Calculations on *N2O → *N2 + *O on CH2CHCH2*-precovered Ru(0001), 2.9 CH2CHCH2* nm⁻² (1.02 nm² cell) with rev-vdW-DF2 (remark: not checked against measurements) yield a reaction energy relative to isolated adsorbed species, without coadsorbate interactions of -2.56 eV.
With rev-vdW-DF2, we obtain for SiH2Cl2* dissociation to SiHCl2* + H* on the (111) face of Si-terminated CoSi2 carrying 3.6 CO per nm² (1.12 nm² cell) (remark: not checked against measurements) a reaction energy relative to isolated adsorbed species, without coadsorbate interactions of -0.44 eV.